Calculated properties

DFT-r2SCAN gives a Ga atom (bonded to 5 O; 2.50 Å from the defect) at interstitial H (charge +1; as a hydroxyl; nearest metals In at 2.5 Å, In at 2.5 Å, Ga at 2.5 Å, Ga at 2.5 Å and In at 2.9 Å) in amorphous In-Ga-Zn-O (In:Ga:Zn = 2:1:1) (remark: such values missed their lab check; a learned potential made the glass) a quadrupole coupling C_Q of ⁷¹Ga of -19.1 MHz and a field-gradient asymmetry η of 0.60.

r2SCAN+rVV10 gives the reaction O-AlCl2* + N2H4 → O-AlCl(NHNH2)* + HCl (co-reactant's ligand exchange; following O-H* + AlCl3 → O-AlCl2* + HCl; the grafted Al is bonded to one O and one OH of the surface) on α-cristobalite SiO2(101) with 4.9 single silanols per nm² (1.63 nm² cell) (remark: not checked against measurements) a reaction energy (from the separated reactants to the separated products) of 0.63 eV and a reaction energy (from the separated reactants to the separated products, at the best site found) of 0.55 eV.

optB88-vdW//rev-vdW-DF2 predicts that an Al/Cu-terminated η2-CuAl(001) slab (axes b < c < a) with adsorbed CN (supercell area of 1.23 nm²) (remark: not checked against measurements; the surface itself rearranges) has a mean formation energy per adsorbate (5.7 per nm², against CH4(g), NH3(g) and H2(g)) of 2.01 eV.

binary-encounter-Bethe (BEB) theory on G0W0 levels//ωB97X-D3(BJ) predicts that gaseous TiCpCl2 (name: dichloro(cyclopentadienyl)titanium) (remark: not checked against measurements) has a total electron-impact ionization cross section at 10 eV of 0.127 Å², a total electron-impact ionization cross section at 12 eV of 0.955 Å², a total electron-impact ionization cross section at 15 eV of 3.78 Å², a total electron-impact ionization cross section at 20 eV of 8.77 Å², a total electron-impact ionization cross section at 30 eV of 15.7 Å² and a total electron-impact ionization cross section at 50 eV of 21.0 Å².

r2SCAN+rVV10 with HSE06 band edges predicts that Li on Mo's site in 3R-MoS2 (R3m) (in the growth that favours it most, with chemical potentials relative to the elements of -2.27 eV for Li and -2.97 eV for Mo) (remark: the defect may not keep this charge in a larger cell; an unsure finite-size correction; not checked against measurements) has a formation energy with Fermi level at valence band top (charge -4) of 8.18 eV.

r2SCAN+rVV10 gives a C atom (bonded to N and 3 C; one of 2 alike) of intact adsorbed Mo(NtBu)2(NMe2)2 on pristine Mo(110) (θ = 0.65 nm⁻²) (remark: at best metastable, as a reacted form is lower) a bond length C-N of 1.48 Å, a shortest bond length C-C of 1.53 Å, a longest bond length C-C of 1.54 Å and a height above the adsorbate-free surface's top heavy atom of 3.5 Å.

HSE06 ΔSCF on r2SCAN geometries predicts that a vacancy of Te next to a vacancy of Te in zinc-blende CdTe (F-43m) (charge 0, atom: Cd with 3 Te at 2.77 Å, 3.4 Å from the defect) (remark: such values missed their lab check, which had only other elements) has a core-level Cd 3d binding-energy shift (relative to the perfect crystal) of 0.46 eV.

r2SCAN (VASP) predicts that Sc_Cd at the (0001) I2 stacking fault in cadmium selenide (P6₃mc, no. 186) (charge state +1) has a Bader charge of Sc (on the site nearest the fault plane) of 1.8 e, a shortest Sc-Se distance (on the site nearest the fault plane) of 2.591 Å, a displacement of Sc off its site (on the site nearest the fault plane) of 0.01 Å, a Bader charge of Sc (far from the fault) of 1.8 e, a shortest Sc-Se distance (far from the fault) of 2.594 Å and a displacement of Sc off its site (far from the fault) of 0.02 Å.

DFT-HSE06 predicts that vanadium (V, which isn't a vacancy) on Ga's site in GaAl7N8 (Cm) (an ordered alloy, with the pure elements as reservoirs) (remark: a hybrid suits this metal reservoir poorly; not checked against measurements) has a formation energy with Fermi level in mid gap of -0.58 eV, a most stable charge with Fermi level in mid gap of 0.00 e, a formation energy with Fermi level at valence band top (charge +2) of -4.10 eV, a formation energy with Fermi level at valence band top (charge +1) of -2.83 eV, a formation energy with Fermi level at valence band top (charge 0) of -0.58 eV and a formation energy with Fermi level at valence band top (charge -1) of 4.05 eV.

r2SCAN on HSE06 geometries gives a W_Ga center in zinc blende gallium(III) arsenide (F4̄3m, no. 216) (charge 0, spin 1/2, about D2d symmetry, nucleus: Ga with 4 As at 2.45 to 2.46 Å, 8.02 Å from the atom with the most spin, mean of 4 alike) (remark: the ground state is unsure) a net spin on the atom (in its Voronoi cell) of 0.002 electrons.

DFT-r2SCAN gives a Ga atom (bonded to 4 O; 3.25 Å from the defect) at an O vacancy holding one H (charge +1; as H on metal; the missing O was bonded to 1 In and 3 Ga; nearest metals Ga at 1.9 Å, Ga at 2.1 Å, Ga at 2.5 Å, In at 2.5 Å and Ga at 3.2 Å) in amorphous In-Ga-Zn oxide (In:Ga:Zn = 1:4:1) (remark: not checked against measurements; a learned potential made the glass; without the cell's charged background, about 0.2 eV higher per unit of positive charge; with the core hole its sign may differ) an initial-state Ga 1s binding-energy shift (relative to its element's mean in the defect-free film) of 0.24 eV and an initial-state Ga 1s binding-energy shift (relative to the same atom without the defect) of 0.00 eV.

RPBE on r2SCAN geometries predicts that an additional lithium atom in the amorphous W₆₄B₂₀N₁₆ matrix (atom relaxed after insertion at the largest voids, unweighted mean over sites) (remark: the same calculation in r2SCAN missed its lab check; a learned potential made the glass; the glass settled further at some sites; single hops understate the barrier to diffusion) has a barrier of the easiest single hop of 2.01 eV and a solution energy at the easiest hop's saddle (against bulk Li) of 1.78 eV.

PBEsol on HSE06 geometries gives the Al_Zr–Sc_Hf center in HZO (Pc, no. 7) (polar orthorhombic phase, Hf and Zr in alternate (001) planes, charge -1, spin 1/2, about C1 symmetry, nucleus: Hf with 7 O at 2.02 to 2.28 Å, 3.22 Å from the atom with the most spin) (remark: this charge is never the stable one) a net spin on the atom (in its Voronoi cell) of -0.002 electrons.

r2SCAN+rVV10//rev-vdW-DF2 predicts that SiH₂Cl₂* → SiHCl₂* + H* on Co/Si-terminated CoSi(100) with 1.3 iPr-amd per nm² (1.56 nm² cell, iPr-amd: N,N'-diisopropylacetamidinate) (remark: the same calculation in rev-vdW-DF2 missed its lab check on clean surfaces' barriers; the slab's lower magnetic state isn't used; the clean surface's value is doubtful; the clean surface's cell may differ in width) has an energy of the transition state less that on the clean surface, both relative to the gas of -0.20 eV.

ωB97X-D3(BJ) predicts that the product complex of the gas-phase reaction MoH2Cp2 + Si(OH)3(Si(OH)3) → MoH(Si(OH)3)Cp2 + SiH(OH)3 (singlet; second reactant: a molecular model of an oxygen vacancy, which is an Si-Si bond; surface modeled: silica) has a Mo-H distance (bond that the reaction breaks) of 3.98 Å, a Mo-H Mayer bond order (bond that the reaction breaks) of 0.00, a Si-Si distance (bond that the reaction breaks) of 4.20 Å, a Si-Si Mayer bond order (bond that the reaction breaks) of 0.00, a Mo-Si distance (bond that the reaction forms) of 2.46 Å and a Mo-Si Mayer bond order (bond that the reaction forms) of 0.92.

DFT-r2SCAN predicts that an additional antimony atom in the amorphous Ru₅₀Ta₅₀ matrix (atom relaxed after insertion at the largest voids, unweighted mean over sites) (remark: not checked against measurements; a learned potential made the glass) has a solution energy (against bulk Sb) of 0.47 eV and a solution energy at the easiest hop's saddle (against bulk Sb) of 2.14 eV.